DFT results

crystal; symmetry; method; remark; result
Hf3Ni4Sn4Ti; P-43m; PET-OMAD-S (machine-learned potential); -; bulk modulus 122 GPa
AgCuSn2; P3m1; r2SCAN+SOC; doubtful; average electron speed at the Fermi level 9.473 10⁵ m/s